Computed values

According to r²SCAN+U, the trigonal As2NiO6(10-12) surface (P-31m) (on: cation) has a cation-site H2O adsorption energy of -1.26 eV, a cation-site NH3 adsorption energy of -1.62 eV and an adsorption energy difference (H2O minus NH3) at a metal or metalloid cation site of 0.36 eV.
According to r2SCAN meta-GGA, tetragonal BNaS2 (I-42d) has a magnetic moment per atom of 0.00 μB per atom.
At the r2SCAN meta-GGA level, tetragonal As2Ni4Zr (P42/mnm) shows a bulk modulus B0 of 187 GPa.
According to r2SCAN meta-GGA, Nd5NSe4 (P21/m) (remark: 4f moments left out) has a magnetic moment per atom of 0.00 μB per atom.
According to r2SCAN meta-GGA, ScZr3C3Br2 (P21/m) has a bulk modulus B0 of 58 GPa.
At the r2SCAN meta-GGA level, hexagonal As2Au2CaRb (P-6m2) shows a bulk modulus B0 of 49 GPa.
At the vdW-DF3-opt2 level, monoclinic AsP6 (P2) shows a calculated density of 2.55 g/cm^3.
At the r2SCAN meta-GGA level, monoclinic AlGaSc2Te6 (Cm) shows a volume per atom of 31.3 A^3/atom.
At the r2SCAN meta-GGA level, Ti4Co2Au2Zn (I4/mmm) shows a G-modulus of 63 GPa and an elastic modulus (E) of 165 GPa.
According to r2SCAN meta-GGA, FeAlCrO4 (P4122) has a bulk modulus B0 of 214 GPa.
According to r²SCAN+D4, As2S11 (P1) has a bulk modulus B0 of 11 GPa.
At the r2SCAN meta-GGA level, Zr2AlGeSi2 (Amm2) shows a calculated density of 5.38 g/cm^3, a cohesive energy of 5.36 eV atom⁻¹ and a DOS(EF) of 0.259 per eV per atom.